{"formula": "RbN3", "sg": "P4/mmm", "xc": "DFT-PBEsol", "average electron effective mass [mₑ]": 0.62}
{"formula": "ZrSn5N8", "sg": "F-43m", "xc": "DFT-PBEsol", "average electron effective mass [mₑ]": 0.13}
{"formula": "NaNF6", "sg": "Fm-3m", "xc": "GLLB-SC", "average electron effective mass [mₑ]": 2.23}
{"formula": "RbSnBr2I", "sg": "P4/mmm", "xc": "MS2", "average electron effective mass [mₑ]": 0.08}
{"formula": "ZnTiWO6", "sg": "Cm", "case": "+1% uniaxial strain along [100]", "xc": "DFT-PBE", "average electron effective mass [mₑ]": 1.50}
{"formula": "PbSnO2", "sg": "Pma2", "case": "-1% biaxial strain in the (001) plane", "xc": "rev-vdW-DF2", "average electron effective mass [mₑ]": 0.36}
{"formula": "CaCdZnSe3", "sg": "P3m1", "xc": "DFT-PBEsol", "average electron effective mass [mₑ]": 0.11}
{"formula": "ordered In0.6Ga0.2Al0.2P", "sg": "R3m", "xc": "DFT-r2SCAN", "average electron effective mass [mₑ]": 0.13}
{"formula": "CaTaVO6", "sg": "F-43m", "xc": "DFT-PBEsol", "remark": "doubtful", "average electron effective mass [mₑ]": 0.38}
{"formula": "ordered CuCl0.5Br0.5", "sg": "P3m1", "case": "+0.8% biaxial strain in the (0001) plane", "xc": "GFN1-xTB (tight binding)", "average electron effective mass [mₑ]": 0.38}
{"formula": "ZnSiSe3", "sg": "Cm", "xc": "r2SCAN+rVV10", "average electron effective mass [mₑ]": 1.00}
{"formula": "SiC", "sg": "P3m1", "case": "+3% biaxial strain in the (10-10) plane, other dimensions held", "xc": "PBE+D3(BJ)", "average electron effective mass [mₑ]": 0.36, "measured": "unstrained SiC (6H, P63mc): electron mass 0.61 m_e"}
{"formula": "LiSbHf2O6", "sg": "I-42m", "case": "at 8 GPa", "xc": "DFT-PBEsol", "average electron effective mass [mₑ]": 0.45}
{"formula": "Mg2TiGeO6", "sg": "R3", "xc": "DFT-PBE", "average electron effective mass [mₑ]": 1.38}
{"formula": "HgZnS2", "sg": "P3m1", "xc": "mBJ", "average electron effective mass [mₑ]": 0.20}
{"formula": "ScAl3O6", "sg": "Cm", "case": "+3.6% biaxial strain in the (100) plane", "xc": "DFT-PBEsol", "average electron effective mass [mₑ]": 0.70}
{"formula": "B1 CaS", "case": "-0.75% biaxial strain in the (001) plane", "xc": "WC", "remark": "doubtful", "average electron effective mass [mₑ]": 0.41}
{"formula": "LiLaV2O7", "sg": "I-4m2", "case": "+2% uniaxial strain along [110]", "xc": "PBEsol+U", "average electron effective mass [mₑ]": 0.51}
{"formula": "PbTiO3", "sg": "Pm-3m", "case": "on the lattice of PbZrO3", "xc": "TASK", "remark": "doubtful", "average electron effective mass [mₑ]": 0.92}
{"formula": "HfZrSi2O8", "sg": "Immm", "xc": "DFT-PBEsol", "average electron effective mass [mₑ]": 0.56}
{"formula": "LiInHf2O6", "sg": "Pmm2", "case": "at 12 GPa", "xc": "DFT-PBEsol", "average electron effective mass [mₑ]": 0.51}
{"formula": "YAlN2", "sg": "R-3m", "xc": "DFT-r2SCAN", "average electron effective mass [mₑ]": 0.34}
{"formula": "Rb2SrSnIBr5", "sg": "Pmmm", "xc": "PBE+D3(BJ)", "average electron effective mass [mₑ]": 0.25}
{"formula": "Pb2MoO5", "sg": "C2/m", "case": "-2% uniaxial strain along [010]", "xc": "DFT (LDA)", "average electron effective mass [mₑ]": 1.00}
{"formula": "Li2GeTeO6", "sg": "R3", "case": "+1% biaxial strain in the (0001) plane", "xc": "PBE+D3(BJ)", "average electron effective mass [mₑ]": 0.54}
{"formula": "ordered Ge0.375Si0.625", "sg": "Cm", "case": "+1.5% uniaxial strain along [100]", "xc": "DFT (LDA)", "remark": "doubtful: the gap is so narrow that the bands may be inverted", "average electron effective mass [mₑ]": 0.27}
{"formula": "YSc2Al2N5", "sg": "R3m", "xc": "DFT (LDA)", "remark": "doubtful: the gap is so narrow that the bands may be inverted", "average electron effective mass [mₑ]": 0.31}
{"formula": "InGa3Al2As6", "sg": "P3m1", "case": "+1% biaxial strain in the (11-20) plane, other dimensions held", "xc": "r2SCAN+rVV10", "average electron effective mass [mₑ]": 0.07}
{"formula": "ordered HfS0.5Se1.5", "sg": "P3m1", "xc": "r2SCAN+rVV10", "average electron effective mass [mₑ]": 0.48}
{"formula": "o-HfO2", "sg": "Pca21", "case": "-2% biaxial strain in the (001) plane", "xc": "DFT-PBE", "average electron effective mass [mₑ]": 2.16}
{"formula": "Ge2Sc2SeTe4", "sg": "Cm", "xc": "DFT (LDA)", "remark": "doubtful", "average electron effective mass [mₑ]": 0.60}
{"formula": "Li2HfF6", "sg": "P-31m", "xc": "WC", "remark": "doubtful", "average electron effective mass [mₑ]": 4.01}